DFT results

compound  case  theory  remark  Arrhenius E_a of defect diffusivity D, charge +1, 100–400 °C [eV]  log10 of the frequency factor D_0 for diffusion in cm²/s, charge +1, 100–400 °C
interstitial H in amorphous InGaZnO4 (cooled at 270 K/ps)  168-atom sample no. 5  DD-PBE0 + transition-state theory with r2SCAN prefactors  a learned potential made the glass; the activation energy is too high, to judge by measurements  0.87  -2.2
H interstitial in an amorphous In-Ti mixed oxide (In:Ti = 5:1 by moles of metal)  number of atoms: 155, sample index: 3  r2SCAN + transition-state theory  a learned potential made the glass; the activation energy is too high, to judge by measurements on In-Ga-Zn oxides  1.18  -2.2